DFT results

1. AlCd2AgTe4 (I-42m), Sr_Ag defect: DFT-HSE06 (0/+1) thermodynamic transition level above the valence band edge 1.81 eV, (0/+1) thermodynamic transition level below the conduction band edge 0.02 eV